- monoclinic zirconium oxide (P21/c, #14), Cu substitutional on Zr (Cu_Zr), charge 0, spin 1/2, about C1 symmetry, nucleus: Zr with 7 O at 2.08 to 2.18 Å, 2.08 Å from the atom with the most spin: PBEsol on HSE06 geometries (remark: not checked against measurements) ⁹¹Zr quadrupole coupling constant C_Q -38.7 MHz
- ordered Hf0.5Zr0.5O2 (Pc, #7), vacancy on the Hf sublattice paired with a vacancy on the O sublattice (V_Hf–V_O), polar orthorhombic phase, Hf and Zr in alternate (001) planes, charge -3, spin 1/2, on the O site with 2 Hf and 1 Zr at a mean 2.11 Å, about C1 symmetry, nucleus: Zr with 7 O at 2.04 to 2.28 Å, 3.55 Å from the atom with the most spin: r²SCAN on HSE06 geometries (remark: not checked against measurements) ⁹¹Zr quadrupole coupling constant C_Q 22.0 MHz